First-principles data

Calculations on an In atom (neighbours O at 2.05, 2.08, 2.14, 2.14 and 2.21 Å; nearest metal Ga at 2.93 Å) in amorphous form of InGaZnO4 (no defects, quench #4) with HSE06 ΔSCF on r2SCAN geometries (remark: not checked against measurements; a learned potential made the glass) yield an indium 3d core-level binding energy minus its mean value in the film without defects of -0.38 eV.
With r2SCAN ΔSCF, we obtain for an In atom (neighbours O at 2.07, 2.11, 2.16 and 2.21 Å; H at 1.80 Å; nearest metal Ga at 3.03 Å; 1.6 Å from the defect) at an O vacancy holding two H (charge +2; as one H on metal and a hydroxyl; the missing O was bonded to 2 In, 1 Ga and 1 Zn; nearest metals In at 1.6 Å, Ga at 2.4 Å, In at 2.5 Å, Zn at 2.8 Å and In at 3.7 Å) in amorphous indium gallium zinc oxide with an atomic ratio of In:Ga:Zn = 4:1:1 (remark: not checked against measurements; a learned potential made the glass; without the cell's charged background, about 0.2 eV higher per unit of positive charge) an indium 3d core-level binding energy minus its mean value in the film without defects of 0.06 eV.
Calculations on an In atom (with a share of the trapped electrons; neighbours O at 2.10, 2.19, 2.20 and 2.37 Å; nearest metal In at 2.96 Å; 2.75 Å from the defect) at interstitial H (charge -1; as a hydroxyl; nearest metals In at 2.7 Å, In at 2.8 Å, In at 2.8 Å, Ga at 2.9 Å and Zn at 3.3 Å) in amorphous indium gallium zinc oxide with an atomic ratio of In:Ga:Zn = 3:1:2 with HSE06 ΔSCF on r2SCAN geometries (remark: not checked against measurements; a learned potential made the glass; it may ionize in a larger cell; metals trap two of the electrons, and in HSE06 such forms are almost never as stable as charge +1; without the cell's charged background, about 0.2 eV higher per unit of positive charge) yield an indium 3d core-level binding energy minus its mean value in the film without defects of -0.62 eV.
Calculations on an In atom (with a share of the trapped electrons; neighbours O at 2.12, 2.15, 2.23 and 2.42 Å; nearest metal In at 2.95 Å; 1.82 Å from the defect) at an O vacancy holding one H (charge -1; as H on metal; the missing O was bonded to 2 In, 1 Ga and 1 Zn; nearest metals In at 1.5 Å, In at 1.8 Å, In at 2.6 Å, In at 2.8 Å and Ga at 3.4 Å) in amorphous indium gallium zinc oxide with an atomic ratio of In:Ga:Zn = 2:3:1 with r2SCAN ΔSCF (remark: not checked against measurements; a learned potential made the glass; metals trap two of the electrons, and in HSE06 such forms are almost never as stable as charge +1; without the cell's charged background, about 0.2 eV higher per unit of positive charge) yield an indium 3d core-level binding energy minus its mean value in the film without defects of 0.21 eV.
Calculations on an In atom (with a share of the trapped electrons; neighbours O at 2.08, 2.10 and 2.10 Å; nearest metal In at 2.83 Å; 3.16 Å from the defect) at an O vacancy holding one H (charge -1; as H on metal; the missing O was bonded to 2 In and 1 Ga; nearest metals Ga at 1.7 Å, In at 2.3 Å, In at 2.4 Å, Ga at 3.1 Å and In at 3.2 Å) in amorphous indium gallium oxide with an atomic In:Ga ratio of 1:1 with HSE06 ΔSCF on r2SCAN geometries (remark: not checked against measurements; a learned potential made the glass; metals trap two of the electrons, and in HSE06 such forms are almost never as stable as charge +1; without the cell's charged background, about 0.2 eV higher per unit of positive charge) yield an indium 3d core-level binding energy minus its mean value in the film without defects of -0.32 eV.
With HSE06 ΔSCF on r2SCAN geometries, we obtain for an In atom (with a share of the trapped electrons; neighbours O at 2.12, 2.17, 2.23 and 2.30 Å; nearest metal In at 3.02 Å; 2.59 Å from the defect) at interstitial H (charge -1; as a hydroxyl; nearest metals In at 2.6 Å, In at 2.7 Å, In at 2.7 Å, In at 2.8 Å and In at 2.9 Å) in amorphous form of In2O3 (remark: not checked against measurements; a learned potential made the glass; it may ionize in a larger cell; metals trap two of the electrons, and in HSE06 such forms are almost never as stable as charge +1; without the cell's charged background, about 0.2 eV higher per unit of positive charge) an indium 3d core-level binding energy minus its mean value in the film without defects of -0.55 eV.
With r2SCAN ΔSCF, we obtain for a metal with a share of the trapped electrons at an O vacancy holding one H (charge -1; with two electrons trapped on metals) in amorphous In-Ga-Zn oxide (In:Ga:Zn = 1:4:1) (remark: not checked against measurements; a learned potential made the glass; without the cell's charged background, about 0.2 eV higher per unit of positive charge; some sites include a lasting rearrangement of the glass; most sites are probably less stable than at charge +1) a site-averaged In 3d CLS (4 In sites, site BE minus mean In BE in the defect-free film) of -0.39 eV, an In 3d BE shift vs. the defect-free film's In mean (lowest of 4 In sites) of -0.81 eV and a ΔBE(In 3d) relative to the In mean in the defect-free film (max of 4 In sites) of 0.08 eV.
With r2SCAN ΔSCF, we obtain for an In atom (with a share of the trapped electrons; neighbours O at 2.11, 2.13, 2.21 and 2.25 Å; nearest metal Zn at 2.74 Å; 2.8 Å from the defect) at interstitial H (charge -1; as a hydroxyl; nearest metals Zn at 2.3 Å, Ga at 2.5 Å, Zn at 2.6 Å, In at 2.8 Å and Zn at 2.9 Å) in amorphous In-Ga-Zn oxide (In:Ga:Zn = 4:2:3) (remark: not checked against measurements; a learned potential made the glass; it may ionize in a larger cell; metals trap two of the electrons, and in HSE06 such forms are almost never as stable as charge +1; includes a lasting rearrangement of the glass; without the cell's charged background, about 0.2 eV higher per unit of positive charge) an indium 3d core-level binding energy minus its mean value in the film without defects of -0.98 eV.
Calculations on an In atom (with a share of the trapped electrons; neighbours O at 2.21, 2.24, 2.30, 2.47 and 2.63 Å; nearest metal Zn at 2.73 Å; 3.31 Å from the defect) at interstitial H (charge -1; as a hydroxyl; nearest metals Ga at 2.3 Å, Ga at 2.8 Å, In at 2.9 Å, Zn at 2.9 Å and In at 3.3 Å) in amorphous In-Ga-Zn oxide (In:Ga:Zn = 2:2:1) with LAK ΔSCF on r2SCAN geometries (remark: not checked against measurements; a learned potential made the glass; metals trap two of the electrons, and in HSE06 such forms are almost never as stable as charge +1; includes a lasting rearrangement of the glass; without the cell's charged background, about 0.2 eV higher per unit of positive charge) yield an indium 3d core-level binding energy minus its mean value in the film without defects of -0.65 eV.
With r2SCAN ΔSCF, we obtain for an In atom (with a share of the trapped electrons; neighbours O at 2.13, 2.21, 2.29 and 2.49 Å; nearest metal In at 2.88 Å; 2.21 Å from the defect) at an O vacancy (charge 0; the missing O was bonded to 3 In and 1 Ga; nearest metals In at 1.9 Å, In at 2.2 Å, In at 2.5 Å, Ga at 3.1 Å and Ga at 3.5 Å) in amorphous indium gallium oxide with an atomic In:Ga ratio of 3:1 (remark: not checked against measurements; a learned potential made the glass; it may ionize in a larger cell; includes a lasting rearrangement of the glass) an indium 3d core-level binding energy minus its mean value in the film without defects of -0.44 eV.
With LAK ΔSCF on r2SCAN geometries, we obtain for the metal atom (of those within 4 Å) whose 1s level changes most at interstitial H (charge +1) in amorphous indium gallium oxide with an atomic In:Ga ratio of 2:1 (remark: not checked against measurements; a learned potential made the glass; without the cell's charged background, about 0.2 eV higher per unit of positive charge; some sites include a lasting rearrangement of the glass) a site-averaged In 3d CLS (6 In sites, site BE minus mean In BE in the defect-free film) of 0.25 eV, an In 3d BE shift vs. the defect-free film's In mean (lowest of 6 In sites) of -0.21 eV and a ΔBE(In 3d) relative to the In mean in the defect-free film (max of 6 In sites) of 0.44 eV.
Calculations on an In atom (neighbours O at 2.04, 2.11, 2.22 and 2.23 Å; H at 1.84 Å; nearest metal In at 3.14 Å; 1.84 Å from the defect) at an O vacancy holding one H (charge -1; as H on metal; the missing O was bonded to 2 In, 1 Ga and 1 Zn; nearest metals In at 1.8 Å, In at 1.9 Å, In at 2.7 Å, In at 3.3 Å and Ga at 3.6 Å) in amorphous indium gallium zinc oxide with an atomic ratio of In:Ga:Zn = 5:1:3 with LAK ΔSCF on r2SCAN geometries (remark: not checked against measurements; a learned potential made the glass; it may ionize in a larger cell; metals trap two of the electrons, and in HSE06 such forms are almost never as stable as charge +1; without the cell's charged background, about 0.2 eV higher per unit of positive charge) yield an indium 3d core-level binding energy minus its mean value in the film without defects of -0.06 eV.
With HSE06 ΔSCF on r2SCAN geometries, we obtain for an In atom (neighbours O at 2.05, 2.06 and 2.21 Å; H at 1.73 Å; nearest metal Ga at 3.05 Å; 1.73 Å from the defect) at interstitial H (charge -1; as H on metal; nearest metals In at 1.7 Å, Zn at 1.9 Å, Ga at 2.3 Å, Ga at 2.9 Å and In at 3.3 Å) in amorphous indium gallium zinc oxide with an atomic ratio of In:Ga:Zn = 1:3:2 (remark: not checked against measurements; a learned potential made the glass; usually not the lowest form at this charge; without the cell's charged background, about 0.2 eV higher per unit of positive charge) an indium 3d core-level binding energy minus its mean value in the film without defects of 0.24 eV.
Calculations on an In atom (with a share of the trapped electrons; neighbours O at 2.07, 2.16 and 2.28 Å; nearest metal In at 3.08 Å; 2.8 Å from the defect) at an O vacancy holding one H (charge -1; as H on metal; the missing O was bonded to 3 In and 1 Zn; nearest metals Zn at 1.8 Å, In at 2.2 Å, In at 2.7 Å, In at 2.8 Å and In at 3.4 Å) in amorphous indium gallium zinc oxide with an atomic ratio of In:Ga:Zn = 2:1:1 with LAK ΔSCF on r2SCAN geometries (remark: not checked against measurements; a learned potential made the glass; it may ionize in a larger cell; metals trap two of the electrons, and in HSE06 such forms are almost never as stable as charge +1; without the cell's charged background, about 0.2 eV higher per unit of positive charge) yield an indium 3d core-level binding energy minus its mean value in the film without defects of -0.62 eV.
Calculations on an In atom (with a share of the trapped electrons; neighbours O at 2.18, 2.20, 2.28 and 2.43 Å; nearest metal Zn at 2.93 Å; 1.95 Å from the defect) at an O vacancy (charge 0; the missing O was bonded to 1 In and 3 Zn; nearest metals In at 1.9 Å, Zn at 2.0 Å, Zn at 2.5 Å, Zn at 2.6 Å and Zn at 3.3 Å) in amorphous indium zinc oxide with an atomic In:Zn ratio of 1:2 with LAK ΔSCF on r2SCAN geometries (remark: not checked against measurements; a learned potential made the glass; the structure isn't a minimum in HSE06; includes a lasting rearrangement of the glass) yield an indium 3d core-level binding energy minus its mean value in the film without defects of -0.27 eV.
Calculations on an In atom (neighbours O at 2.06, 2.14, 2.22 and 2.28 Å; H at 1.77 Å; nearest metal Zn at 3.04 Å; 1.77 Å from the defect) at an O vacancy holding two H (charge 0; as two H on metals; the missing O was bonded to 3 In and 1 Zn; nearest metals In at 2.1 Å, Zn at 2.1 Å, In at 2.2 Å, In at 2.6 Å and Zn at 2.9 Å) in amorphous In-Zn oxide (In:Zn = 1:3) with HSE06 ΔSCF on r2SCAN geometries (remark: not checked against measurements; a learned potential made the glass) yield an indium 3d core-level binding energy minus its mean value in the film without defects of 0.12 eV.